{"formula": "non-crystalline InGaZnO4", "case": "O atom (of a hydroxyl; neighbours Ga at 1.90 Å (which has 4 O), In at 2.29 Å (5 O); H at 0.985 Å; 0.98 Å from the defect) at interstitial H (charge +1; as a hydroxyl; nearest metals Ga at 2.4 Å, Zn at 2.5 Å, In at 2.7 Å, Ga at 2.8 Å and In at 3.1 Å), spectrum broadened by 1 eV, photon energies calibrated using the experimental ZnO peak", "xc": "LAK with a full core hole on r2SCAN geometries", "remark": "not checked against measurements; a learned potential made the glass", "peak cross-section of the O K-edge absorption (1st of 2 peaks) [Mb]": 0.73, "peak cross-section of the O K-edge absorption (2nd of 2 peaks) [Mb]": 1.44}